Calculated properties

crystal & system & functional & remark & log10 of the net rate per site in s⁻¹ at 150 °C, for this reaction in the absence of competing ones & log10 of the net rate per site in s⁻¹ at 250 °C, for this reaction in the absence of competing ones & log10 of the net rate per site in s⁻¹ at 350 °C, for this reaction in the absence of competing ones \\
\hline
pristine Ru(0001) & reaction [C4H9S]* + HfCp2Cl2 → Cl* + [C4H9S]Hf(C5H5)2Cl (HfCp2Cl2 = dichlorobis(cyclopentadienyl)hafnium) at a full inhibitor layer of butanethiol (bound by BuSH → C4H9S* + ½ H2; 5.7 per nm²), 1.57 nm² supercell, gas pressure 10 Pa & transition-state theory on r2SCAN+rVV10 & not checked against measurements; from a constrained structure, not a true saddle; the final products' energy is unknown; with estimated vibrations & -85.8 & -69.8 & -58.9 \\